DFT results

C₂₂H₁₂S₂ (space group P2₁), +4.5% shear strain between [010] and [100] / rVV10 / shear stress: 0.265 GPa
Ba2CuInO3S (space group P4/nmm), +3% shear strain between [110] and [001] / PET-OMAD-S (machine-learned potential) / shear stress: 1.289 GPa
Nb₁₃LiO₃₃ (space group C2/m), +0.75% shear strain between [100] and [010] / DFT (r2SCAN) / shear stress: 0.131 GPa
Pd₂Pt₅Cd (space group I4/mmm), +1.8% shear strain between [001] and [100] / MACE-MPA-0 (machine-learned potential) / shear stress: 1.478 GPa
AlRu₇ (space group Fm3̄m), +6.75% shear strain between [110] and [001] / DFT (r2SCAN) / shear stress: 12.49 GPa